First-principles data

Q: What does r²SCAN give for an O atom (bonded to 1 In, 1 Ga and 1 Zn; 2.93 Å from the defect) at interstitial H (charge -1; as H on metal; nearest metals Ga at 1.8 Å, In at 2.0 Å, Zn at 2.5 Å, In at 3.1 Å and Ga at 3.2 Å) in amorphous phase of In-Ga-Zn-O with 2:1:1 cation stoichiometry (remark: such values missed their lab check; a learned potential made the glass; usually not the lowest form at this charge; the sign means little, as η is near 1)?
A: The electric quadrupole coupling constant C_Q of the O-17 nucleus is 4.32 MHz and the quadrupole asymmetry parameter η is 0.90.

Q: What does r²SCAN give for an O atom (bonded to 1 In, 1 Ga and 1 Zn; 3.18 Å from the defect) at an O vacancy holding two H (charge +2; as one H on metal and a hydroxyl; the missing O was bonded to 3 In and 1 Zn; nearest metals In at 2.1 Å, In at 2.1 Å, In at 2.6 Å, Zn at 2.7 Å and Ga at 3.2 Å) in amorphous phase of InGaZnO₄ (3 K/ps quench) (remark: such values missed their lab check; a learned potential made the glass)?
A: The electric quadrupole coupling constant C_Q of the O-17 nucleus is 4.37 MHz and the quadrupole asymmetry parameter η is 0.35.

Task: estimate the r²SCAN with semicore states result for an O atom (bonded to 4 In at 2.08 to 2.32 Å) in amorphous In2O3 (defect-free, quenched sample 4) (remark: such values missed their lab check; a learned potential made the glass).
Answer: electric quadrupole coupling constant C_Q of the O-17 nucleus -2.17 MHz

Task: estimate the LAK on r²SCAN geometries result for an O atom (bonded to 1 In and 2 Zn; 3.68 Å from the defect) at interstitial H (charge -1; as a hydroxyl; nearest metals Zn at 2.5 Å, In at 2.6 Å, In at 2.7 Å, Zn at 2.8 Å and In at 2.8 Å) in non-crystalline In-Zn oxide of metal composition In:Zn = 1:1 (remark: such values missed their lab check; a learned potential made the glass; it may ionize in a larger cell; metals trap two of the electrons, and in HSE06 such forms are almost never as stable as charge +1; includes a lasting rearrangement of the glass).
Answer: electric quadrupole coupling constant C_Q of the O-17 nucleus 3.84 MHz

Q: What does LAK on r²SCAN geometries give for an O atom (bonded to 2 In and 1 Ga; 3.20 Å from the defect) at interstitial H (charge -1; as H on metal; nearest metals In at 1.9 Å, In at 2.0 Å, Ga at 2.8 Å, In at 3.0 Å and In at 3.1 Å) in amorphous phase of In-Ga-Zn-O with 4:1:1 cation stoichiometry (remark: such values missed their lab check; a learned potential made the glass; usually not the lowest form at this charge)?
A: The electric quadrupole coupling constant C_Q of the O-17 nucleus is 4.86 MHz.

Task: estimate the r²SCAN result for an O atom (bonded to 3 In; 3.95 Å from the defect) at interstitial H (charge -1; as H on metal; nearest metals Ga at 1.5 Å, Ga at 2.6 Å, Ga at 2.9 Å, In at 2.9 Å and In at 3.3 Å) in non-crystalline In-Ga oxide of metal composition In:Ga = 2:1 (remark: such values missed their lab check; a learned potential made the glass; usually not the lowest form at this charge; includes a lasting rearrangement of the glass).
Answer: electric quadrupole coupling constant C_Q of the O-17 nucleus 5.06 MHz and quadrupole asymmetry parameter η 0.88

Q: What does LAK on r²SCAN geometries give for an O atom (bonded to 2 In and 1 Ga at 1.82 to 2.15 Å) in amorphous phase of In-Ga-Zn-O with 3:1:2 cation stoichiometry (melt-quench model no. 3, without defects) (remark: such values missed their lab check; a learned potential made the glass)?
A: The electric quadrupole coupling constant C_Q of the O-17 nucleus is 4.13 MHz.

Task: estimate the HSE06 on r²SCAN geometries result for an O atom (bonded to 3 In and 1 Zn at 2.04 to 2.23 Å) in amorphous phase of In-Ga-Zn-O with 4:2:3 cation stoichiometry (melt-quench model no. 6, without defects) (remark: such values missed their lab check; a learned potential made the glass).
Answer: electric quadrupole coupling constant C_Q of the O-17 nucleus -1.33 MHz